Q: What does DFT-PBEsol give for YNbP2 (R-3m)?
A: The bulk modulus is 133 GPa.

Task: estimate the DFT-PBEsol result for cobalt aluminide (CoAl) (Pmmn).
Answer: min. optical phonon freq. at Γ (imag. as negative) 132.3 cm⁻¹

Q: What does DFT-r2SCAN give for ordered Sn0.5Ge0.2Si0.3 (Imm2) (-0.8% biaxial strain in the (100) plane) (remark: without LO-TO splitting)?
A: The top zone-centre optical mode is 403 cm⁻¹.

Task: estimate the LDA+SOC result for antimony monohydride (SbH) (P21/m).
Answer: calculated Eg^dir 0.166 eV

Q: What does WC give for CaZnSe2 (R-3m)?
A: The harmonic average of the effective mass of holes over crystal directions is 0.314 m_0, the stiffness matrix element C12 is 45.96 GPa, the stiffness matrix element C13 is 42.20 GPa and the stiffness matrix element C33 is 104.1 GPa.

Task: estimate the DFT-PBEsol result for ordered InP0.4As0.6 (R3m) (remark: without LO-TO splitting).
Answer: top zone-centre optical mode 317 cm⁻¹

Q: What does DFT (LDA) give for TiPdPtGa (F-43m)?
A: The density of states N(E) averaged over approximately EF ± 0.2 eV is 0.784 states/eV per atom and the mean Fermi speed is 3.085 10⁵ m/s.

Q: What does DSH+SOC give for LuMoO4Cl (P-1)?
A: The calculated E_gap is 5.4 eV.